DFT results

Calculations on the (401) surface of Cu2HgAl2Te5 [C222] with r2SCAN+rVV10 (remark: may be polar) yield a surface energy γ of 0.5 J m⁻².

Calculations on Si2O(BO3)2 [Cm] with r2SCAN+rVV10 yield a ρ of 1.75 g/cm³, an E_hull (compound itself excluded from the hull) of 62 meV atom⁻¹ and a cohesive energy Ec of 6.58 eV/atom.